Simulation summary

When an O atom (bonded to 2 In and 1 Ga; 3.47 Å from the defect) at an O vacancy holding one H (charge -1; as H on metal; the missing O was bonded to 1 In and 2 Ga; nearest metals Ga at 1.7 Å, In at 2.0 Å, Ga at 3.0 Å, Ga at 3.5 Å and Ga at 3.5 Å) in In-Ga-O in the amorphous phase (In:Ga at. ratio 1:1) is calculated with DFT-r2SCAN (remark: not checked against measurements; a learned potential made the glass; it may ionize in a larger cell; metals trap two of the electrons, and in HSE06 such forms are almost never as stable as charge +1; includes a lasting rearrangement of the glass; without the cell's charged background, about 0.2 eV higher per unit of positive charge; with the core hole its sign may differ), the initial-state O 1s binding-energy shift (relative to its element's mean in the defect-free film) is 0.64 eV and the initial-state O 1s binding-energy shift (relative to the same atom without the defect) is 0.11 eV.
We ran r2SCAN molecular dynamics on one impact of a neutral 50 eV Kr atom on Cl-terminated Si(100)-(2×1) (one Cl per dimer atom) (incident along the surface normal, on a trajectory passing 1.91 Å from the Si atom 1.2 Å below the top and 0.14 Å from the Si atom 2.5 Å below the top, substrate at 0 K) (remark: not checked against measurements; the slab is thin for this impact; one trajectory, not a mean) and found that its kinetic energy of the reflected Kr is 2.04 eV, its share of its energy that the reflected Kr keeps is 4.1 %, its kinetic energy of the Si ejected from the back is 15.13 eV, its exit angle of the Si ejected from the back (from the normal) is 2 degrees, its exit angle of the reflected Kr (from the normal) is 2 degrees and its scattering angle of the reflected Kr (from its incident direction) is 178 degrees.
When O vacancy close to the Ge(001)/SiO$_2$ interface (0.5 Å into the amorphous SiO2 from interface 1, total charge 0, reaction: Si-Ge + H2O → Si-OH + H-Ge) is calculated with r2SCAN+rVV10 + transition-state theory with a kT/h prefactor (remark: one path at one site in one model; may include a change elsewhere in the stack; more than one step, with one saddle converged; not checked against measurements), the log10 of the zero-point-corrected forward rate per second (at 125 °C) is 0.6, the log10 of the zero-point-corrected forward rate per second (at 400 °C) is 5.8, the log10 of the zero-point-corrected reverse rate per second (at 125 °C) is -4.1 and the log10 of the zero-point-corrected reverse rate per second (at 400 °C) is 3.1.
When Ca on Si's site in 4H-SiC (P63mc) (4H polytype, charge -1, spin 1/2, on the quasi-cubic site of Si, about Cs symmetry, nucleus: Si with 4 C at 1.85 to 1.89 Å, 4.44 Å from the atom with the most spin, mean of 2 alike) is calculated with DFT-HSE06 (remark: rough, as it's sensitive to the k-mesh; the isotropic part lacks core polarization), the isotropic ²⁹Si hyperfine coupling a is -2.92 MHz and the axial ²⁹Si hyperfine coupling b (A∥ = a + 2b) is -2.52 MHz.
When a Ga atom (bonded to 4 O; 3.78 Å from the defect) at interstitial H (charge -1; as H on metal; nearest metals In at 1.9 Å, In at 2.0 Å, Ga at 2.7 Å, In at 3.1 Å and Zn at 3.2 Å) in a-In–Ga–Zn–O with cation ratio In:Ga:Zn = 2:3:1 is calculated with LAK on r2SCAN geometries (remark: such values missed their lab check; a learned potential made the glass; usually not the lowest form at this charge; includes a lasting rearrangement of the glass; the sign means little, as η is near 1), the quadrupole coupling C_Q of ⁷¹Ga is -14.2 MHz.
When a shorted capacitor of monoclinic (P21/c) ZrO2 (001) between Ni(001) electrodes (8 cation planes thick, clamped to the polar phase's lattice, twofold axis a along the polar phase's long axis, fcc Ni strained to fit the film, abrupt single-domain model, planes counted from an interface, mean of both sides) is calculated with r2SCAN+rVV10 (remark: not checked against measurements), the density of states at the Fermi level in cation plane 1 is 0.058 per eV per cation, the density of states at the Fermi level in cation plane 2 is 0.0022 per eV per cation, the density of states at the Fermi level in cation plane 3 is 0.00015 per eV per cation and the density of states at the Fermi level in cation plane 4 is 8e-06 per eV per cation.
We ran HISS on a Re atom occupying an Al lattice site in alpha-alumina (spin state with total moment 0 μB for defect charge +4 and 1 μB for defect charge +3) (remark: an unsure charge correction) and found that its mass-weighted displacement ΔQ between the charge states (+4/+3) is 1.23 amu^½ Å and its largest displacement of an atom between the charge states (+4/+3) is 0.12 Å.
We ran ωB97M-V/C-PCM//B3LYP-D4 on the formation of TiF$_3$(OOH) and Si(OH)$_4$ from H$_2$O$_2$ and TiF$_3$(OSi(OH)$_3$) in an aqueous medium (1 molar in pure water, molecules treated as undissociated, explicit solvent omitted) (remark: checked against only a few measurements) and found that its Gibbs energy of reaction at 25 °C is 1.3 kJ/mol.
We ran r2SCAN+rVV10 on the reaction O-Zr(C5H5)(NMe2)2* + O3 → O-Zr(C5H5)(NMe2)(NMeCH2-OOOH)* (oxidant's insertion; following O-H* + ZrCp(NMe2)3 → O-Zr(C5H5)(NMe2)2* + HNMe2; the grafted Zr is bonded to two O of the surface) on hydroxylated m-ZrO$_2$($\bar{1}$11), OH_br density = 4.5 nm⁻² (br = bridging) (1.33 nm² surface cell) (remark: other bonds change too) and found that its zero-point correction to the transition-state energy (relative to the separated reactants) is -0.10 eV and its zero-point correction to the reaction energy (from the separated reactants to the product) is 0.12 eV.
We ran DFT-r2SCAN on an O atom (bonded to 2 In and 1 Ga; 3.42 Å from the defect) at an O vacancy (charge +2; the missing O was bonded to 2 Ga and 1 Zn; nearest metals Ga at 2.0 Å, Zn at 2.5 Å, Zn at 3.1 Å, Ga at 3.2 Å and Zn at 3.4 Å) in amorphous In-Ga-Zn oxide (In:Ga:Zn = 1:3:6) (remark: not checked against measurements; a learned potential made the glass; includes a lasting rearrangement of the glass; without the cell's charged background, about 0.2 eV higher per unit of positive charge; with the core hole its sign may differ) and found that its initial-state O 1s binding-energy shift (relative to its element's mean in the defect-free film) is -0.34 eV and its initial-state O 1s binding-energy shift (relative to the same atom without the defect) is 0.18 eV.
We ran DFT-HSE06 on a defect pair of the As vacancy and interstitial H in zinc-blende gallium arsenide (#216) (spin state with total moment 1 μB for defect charge +1 and 0 μB for defect charge 0) (remark: one charge is never the lowest (negative U); such values missed their lab check) and found that its relaxation energy (charge 0, from the geometry of charge +1) is 0.79 eV.
When N$_2$O* → NO* + N* on Pt(111) is calculated with rev-vdW-DF2 (remark: an earlier saddle may be higher), the N-N distance in the transition state (breaking bond) is 1.92 Å, the magnitude of the transition state's imaginary frequency (rigid slab) is 37 cm-1, the net Bader charge on the adsorbate in the transition state is -0.48 e and the zero-point correction to the forward barrier is -0.05 eV.
When an O atom (neighbours Ga at 1.86 Å (which has 4 O), Zn at 1.95 Å (4 O), Zn at 1.97 Å (4 O)) in a-In–Ga–Zn–O with cation ratio In:Ga:Zn = 2:2:1 (defect-free, melt-quenched sample 5, broadened by 1 eV, energy scale aligned to the experimental peak of ZnO) is calculated with LAK with a full core hole on r2SCAN geometries (remark: not checked against measurements; a learned potential made the glass), the peak cross-section of the O K-edge absorption (1st of 2 peaks) is 0.97 Mb and the peak cross-section of the O K-edge absorption (2nd of 2 peaks) is 0.85 Mb.
When an added Ga atom in a-Ga$_2$O$_3$ (averaged over the lowest-energy site in each cell) is calculated with DFT-r2SCAN (remark: not checked against measurements; a learned potential made the glass; charge or spin leaves the guest in some cells; a charge between them is left out, as it didn't stay on the guest), the transition level above valence band (+3/+1) is 2.04 eV.
We ran HISS on P on Si's site next to P on Si's site in alpha-quartz SiO2 (P3221) (net spin 0 μB at charge +2 and 1 μB at charge +1) (remark: one charge is never the lowest (negative U); the pair isn't bound at some charges) and found that its mass-weighted displacement ΔQ between the charge states (+2/+1) is 5.52 amu^½ Å and its largest displacement of an atom between the charge states (+2/+1) is 0.62 Å.
When an O atom (bonded to 2 C) of gaseous tetrahydrofuran (THF) (one molecule in free space) is calculated with CCSD(T) with a fixed core hole on r2SCAN+rVV10 geometries, the core-level O 1s binding-energy shift (relative to O bonded to 2 H in gaseous H2O) is -1.82 eV.
We ran RPBE//rev-vdW-DF2 on the SiH$_3$N(CH$_3$)$_2$* → N(CH$_3$)$_2$* + SiH$_3$* step on a mixed Ru/Si-terminated CsCl-type RuSi(110) slab carrying 14.4 extra Si atoms per nm² (surface cell area 0.97 nm²) (remark: the surface itself rearranges) and found that its reverse activation barrier from the separately adsorbed products is 1.44 eV.
We ran DFT-r2SCAN on an O atom (bonded to 3 Ga and 1 Zn; 3.34 Å from the defect) at an O vacancy holding one H (charge +1; as H on metal; the missing O was bonded to 3 Ga; nearest metals Ga at 1.8 Å, Ga at 1.8 Å, Ga at 2.0 Å, Zn at 2.9 Å and Ga at 3.0 Å) in amorphous Ga-Zn oxide (Ga:Zn = 5:1) (remark: not checked against measurements; a learned potential made the glass; without the cell's charged background, about 0.2 eV higher per unit of positive charge; with the core hole its sign may differ) and found that its initial-state O 1s binding-energy shift (relative to its element's mean in the defect-free film) is -0.05 eV and its initial-state O 1s binding-energy shift (relative to the same atom without the defect) is 0.11 eV.
We ran r2SCAN ΔSCF on r2SCAN+rVV10 geometries on a C atom (bonded to H, C and N, and to Ta of the surface; one of 2 alike) of intact adsorbed pyrrole on bare cubic TaN(100), distorted (coverage 0.65 per nm²) (remark: not checked against measurements; the thin slab distorts; the surface is metastable, as it has a lower form; the slab is probably too thin, so it may be 0.4 eV off) and found that its core-level C 1s binding-energy shift (relative to C bonded to H, N and C in gaseous pyrrole, after adding the adsorbate-free surface's work function) is -2.49 eV, its initial-state part of the C 1s shift (relative to C bonded to H, N and C in gaseous pyrrole, after adding the adsorbate-free surface's work function) is 0.06 eV and its final-state (screening) part of the C 1s shift (relative to C bonded to H, N and C in gaseous pyrrole, after adding the adsorbate-free surface's work function) is -2.55 eV.
We ran RPBE//r2SCAN+rVV10 on the etch step *GeF3 + HF(g) → *GeF3-F + H (on 1 O) (HF splitting its H-F bond; once the site has reacted with 3 HF) on clean rutile-type GeO$_2$(110) (1.07 nm² surface cell) (remark: not checked against measurements; sensitive to the slab's thickness) and found that its adsorption energy before reaction (negative if bound) is -0.04 eV and its reaction energy (from the separated reactants to the product) is -0.44 eV.
We ran transition-state theory on HSE06-D3(BJ)//r2SCAN+rVV10 on the etch step (*N)2(*NH)Si(CH3) + HCl(g) → (*N)2(*NH)SiCl + CH4(g) (HCl replacing CH3) on β-Si$_3$N$_4$(0001) surface with 6.0 NH$_2$ groups and 6.0 NH groups per nm² (1.50 nm² surface cell) (remark: r2SCAN+rVV10 missed its lab check on barriers; a higher saddle may lie on the way; the saddle may be that of another motion) and found that its log10 of the rate of crossing the barrier in s⁻¹ (from the gas at 1 Torr, per free site, 250 °C) is -7.0 and its log10 of the rate of crossing the barrier in s⁻¹ (from the gas at 1 Torr, per free site, 600 °C) is -2.6.
When the gas-phase protolysis Al(C2H5)3 + PH3 → Al(C2H5)2(PH2) + C2H6 is calculated with PW6B95-D3(BJ)//ωB97X-D3(BJ) (remark: the same calculation in ωB97M-V missed its lab check on activation energies), the activation enthalpy at 298 K (from separated reactants, singlet path) is 64.9 kJ/mol.
We ran transition-state theory on r2SCAN+rVV10 on a single Al adatom at an Ta-substituted B-type step of Al(111), with every second edge atom replaced by Ta (remark: this method missed its lab check on barriers; the added element's arrangement is assumed; the prefactor is assumed, and may be tenfold off; only a scale, as the barrier is under 3 kT) and found that its rate per path of descending the step by exchange (250 °C) is 1.9e+11 s⁻¹ and its rate per path of descending the step by exchange (400 °C) is 3.4e+11 s⁻¹.
When an O atom (bonded to 3 In and 1 Zn; 3.30 Å from the defect) at an O vacancy (charge +2; the missing O was bonded to 2 In and 2 Zn; nearest metals In at 2.4 Å, In at 2.5 Å, Zn at 2.5 Å, Zn at 2.9 Å and Zn at 2.9 Å) in amorphous In-Zn oxide (In:Zn = 1:3) is calculated with LAK on r2SCAN geometries (remark: such values missed their lab check; a learned potential made the glass), the quadrupole coupling C_Q of ¹⁷O is 2.64 MHz.